Calculated properties

the reaction Si3H8* + I* → SiH3SiH2SiH2* + HI* on Si-terminated hexagonal MoSi2(10-11) by harmonic transition-state theory on RPBE//rev-vdW-DF2 (remark: a bond is so stretched that an adsorbate may be little more than its pieces; the surface itself rearranges; the barrier may be too low, as DFT didn't follow the whole path) => log10 of the backward rate constant in s⁻¹ (300 °C, per site at unit coverages) 4.6
HCOOH* → CHOH* + O* on Ru(0001) precovered with 1.3 dmbd nm⁻², 1.59 nm² cell, dmbd: 2,3-dimethylbutadiene by harmonic transition-state theory on optB88-vdW//rev-vdW-DF2 (remark: the same calculation in rev-vdW-DF2 missed its lab check on clean surfaces' barriers; an adsorbed state may be short-lived) => log10 of the backward rate constant in s⁻¹ (300 °C, per site at unit coverages) 2.7
SiI3-elimination step cyclo[CH(SiI3)CHCHCHCH]* → (Cp)* + SiI3* on a Ni/Si-terminated NiSi(010) slab (cell axes ordered b < a < c) by harmonic transition-state theory on r2SCAN+rVV10//rev-vdW-DF2 (remark: the same calculation in rev-vdW-DF2 missed its lab check on barriers; an adsorbate has partly split) => log10 of the backward rate constant in s⁻¹ (300 °C, per site at unit coverages) -7.5
the reaction SiH3Cl* → SiH2Cl* + H* on Si-terminated NiSi2(111) precovered with 1.7 PF3 per nm², 1.15 nm² cell by harmonic transition-state theory on rev-vdW-DF2 (remark: this method missed its lab check on clean surfaces' barriers; an adsorbed state may be short-lived) => log10 of the backward rate constant in s⁻¹ (300 °C, per site at unit coverages) 0.0
reaction SiCl3N(C(CH3)(NCH3))(CH3)* → Me-amd* + SiCl3* on Sc/Si-terminated ScSi(010) (axes c < a < b), Me-amd: N,N'-dimethylacetamidinate by harmonic transition-state theory on r2SCAN+rVV10//rev-vdW-DF2 (remark: the same calculation in rev-vdW-DF2 missed its lab check on barriers; only an estimate, as no saddle converged; a reactant or product has no intact minimum) => log10 of the backward rate constant in s⁻¹ (300 °C, per site at unit coverages) -10.5
the reaction Ir(C2H5)(CO)3* → Ir(CO)3* + C2H5* on Ir(111) by harmonic transition-state theory on optB88-vdW//rev-vdW-DF2 (remark: the same calculation in rev-vdW-DF2 missed its lab check on barriers) => log10 of the backward rate constant in s⁻¹ (300 °C, per site at unit coverages) 0.6
surface reaction Si2H6(a) → 2 SiH3(a) on Si-terminated Mo3Si (110) precovered with 7.4 Br per square nanometre, 1.35 nm² cell by harmonic transition-state theory on rev-vdW-DF2 (remark: this method missed its lab check on clean surfaces' barriers; the layer rearranges into a higher form than its reference, and a lower one may exist; an adsorbed state may be short-lived; the saddle has no imaginary mode on a rigid slab; the saddle is mainly another motion than the bond's breaking) => log10 of the backward rate constant in s⁻¹ (300 °C, per site at unit coverages) -8.4
AlH(CH3)2* dissociation to Al(CH3)2* and H* on the Al/Co-terminated CoAl(110) surface at a preadsorbed Al coverage of 14.3 nm⁻², 0.91 nm² cell by harmonic transition-state theory on optB88-vdW//rev-vdW-DF2 (remark: the same calculation in rev-vdW-DF2 missed its lab check on clean surfaces' barriers; an adsorbed state may be short-lived) => log10 of the backward rate constant in s⁻¹ (300 °C, per site at unit coverages) 12.1
cyclo[CH2CH2CH2CH2CH2CH2]* → cyclo[CH2CH2CH2CH2CH2CH]* + H* over Si-terminated C49-TiSi2(021) in the a < c < b axis setting by harmonic transition-state theory on RPBE//rev-vdW-DF2 => log10 of the backward rate constant in s⁻¹ (300 °C, per site at unit coverages) -0.1, log10 of the reaction probability per collision from the gas (300 °C) -19.5
splitting of surface-bound SiH3SiHSiH3 into surface-bound SiH3SiH and SiH3 on the Si-terminated (210) face of HfSi (b shortest, a longest) by harmonic transition-state theory on optB88-vdW//rev-vdW-DF2 (remark: the same calculation in rev-vdW-DF2 missed its lab check on barriers; an adsorbate has partly split) => log10 of the backward rate constant in s⁻¹ (300 °C, per site at unit coverages) 7.9
step HI* → H* + I* on the Si-terminated NbSi2(10-12) surface with a Si precoverage of 9.8 nm⁻², 1.53 nm² cell by harmonic transition-state theory on RPBE//rev-vdW-DF2 (remark: no saddle, as the path falls straight to the products) => log10 of the backward rate constant in s⁻¹ (300 °C, per site at unit coverages) 1.3, log10 of the reaction probability per collision from the gas (300 °C) -3.1
the reaction Ru(CO)2* → Ru(CO)* + CO* on Ru/Si-terminated CsCl-type RuSi(110) precovered with 8.2 SiCl per nm², 0.97 nm² cell by harmonic transition-state theory on rev-vdW-DF2 (remark: this method missed its lab check on clean surfaces' barriers; the layer rearranges into a higher form than its reference, and a lower one may exist; the layer rearranges into a lower form than its reference; the layer has a lower arrangement that the search missed; the barrier may be too high, as the path starts above the reactants' lowest state; the surface itself rearranges; the search may have missed a lower arrangement of the layer; the layer is metastable; no saddle was found on the path) => log10 of the backward rate constant in s⁻¹ (300 °C, per site at unit coverages) -18.6